Within r2SCAN+D3(BJ)-ATM, hexagonal Al4SiC4 (under uniaxial strain of +0.75% in the [11-20] direction) (remark: without LO-TO splitting) is found to have a highest optical phonon frequency at Γ of 922 cm⁻¹.
lithium gold hydride (LiAuH2) in R-3m, rhombohedral was studied in PBEsol+D3 (remark: without LO-TO splitting), where its highest optical phonon frequency at Γ equals 2033 cm⁻¹.
Within DFT-r2SCAN, As1 Ga2 In1 N2 in Imm2, orthorhombic ((001) biaxial strain, ε = +0.75%) (remark: without LO-TO splitting) is found to have a highest optical phonon frequency at Γ of 535 cm⁻¹.
Within rVV10, Y3Ge2 in R-3m (remark: without LO-TO splitting) is found to have a highest optical phonon frequency at Γ of 192 cm⁻¹.
Al4 As1 In1 P4 in R3m, rhombohedral was studied in GFN1-xTB (tight binding) (remark: without LO-TO splitting), where its highest optical phonon frequency at Γ equals 417 cm⁻¹.
Within DFT-PBEsol, K4CaSnSe2Te2 in Pm (on the lattice of K4SnPbSe2Te2) (remark: without LO-TO splitting) is found to have a highest optical phonon frequency at Γ of 267 cm⁻¹.
PtNiTe4 in P2/m was studied in HSE06+D3(BJ) (remark: without LO-TO splitting), where its highest optical phonon frequency at Γ equals 239 cm⁻¹.
Within PET-OMAD-S (machine-learned potential), Hg4 Mg1 Se1 Te4 in Imm2, orthorhombic (at 1 gigapascals) (remark: without LO-TO splitting) is found to have a highest optical phonon frequency at Γ of 277 cm⁻¹.